{"formula": "GeSiO4", "sg": "P-3m1, No. 164", "xc": "r²SCAN", "formation energy [eV per atom]": -2.3}